Computed values

The DFT code (rVV10) run on ATO-AlAsO4 with Si substitution and a charge-balancing H⁺ finished: energy released on binding NH3 = 140 kJ mol⁻¹, energy released on binding PH3 = 72.0 kJ mol⁻¹, mass per unit volume = 2.52 g cm⁻³, limiting pore diameter = 4.2 Å